Calculated properties

r²SCAN run on BaRuAl4 (space group Pmma) finished: Ba 5d contribution to N(E_F) in states per eV per Ba atom = 0.55, Ru 4d contribution to N(E_F) in states per eV per Ru atom = 0.75, Al 3p contribution to N(E_F) in states per eV per Al atom = 0.40
r2SCAN+rVV10 shifted to the HSE06 gap run on C26H40P2 (space group #2) finished: direct absorption edge (α = 1 μm⁻¹) = 4.50 eV, calculated excess of the optical onset over the energy gap = 0.03 eV, direct absorption edge (α = 10 μm⁻¹) = 4.66 eV, direct contribution to the absorption coefficient at 589 nm = 0.00 per μm, ideal solar conversion efficiency of a 0.5 micron thick PV cell without phonon-assisted absorption = 0.0 %
r²SCAN run on Ca3AgIn (space group Cmcm) finished: density of electronic states at ε_F = 0.66 per eV per atom
r²SCAN run on Co3Mn3Si2 (space group #160) finished: interband contribution to ε_2 at 0.5 eV = 30, interband contribution to ε_2 at 0.75 eV = 28, interband contribution to ε_2 at 1 eV = 20, interband contribution to ε_2 at 1.25 eV = 18, interband contribution to ε_2 at 1.5 eV = 19, interband contribution to ε_2 at 2 eV = 19
r²SCAN run on Tl3PdRh2Y2Gd (space group #38) finished: magnetic moment at the Gd site = 7.09 μ_B, magnetic moment at the Rh site = -0.05 μ_B
r²SCAN run on Sn2Al3PtCa3 (space group #189) finished: 5p orbital population per Sn atom (occupied states) = 3.6, DOS-weighted average of E − E_F over occupied Sn 5p states = -1.87 eV
r²SCAN run on Sn5MgCa (space group #65), 119Sn Mössbauer spectrum finished: site-averaged isomer shift δ_IS (CaSnO3 or SnO2 reference) = 2.50 mm/s
r2SCAN+rVV10 run on PuCuCl4 (space group #15) finished: formation energy from the elements = -1.77 eV/atom